Sb for Si in plane 1 (site 3, with 3 Co and 2 Si as neighbours) at a contact of amorphous Co0.50Si0.50 on Si, sample 4 / a tunnelling model on r2SCAN (VASP, relaxed) / log10 of the specific contact resistivity in Ω·cm² -9.18
Si migration along the Si³⁺–O–Si⁴⁺ path at the Si(001)/SiO2 interface (model A, across-type path 1, Si–O–Si angle 118°) / PET-MAD (a learned potential) / hop reaction energy (EFS − EIS) 0.629 eV / diffusion barrier 0.843 eV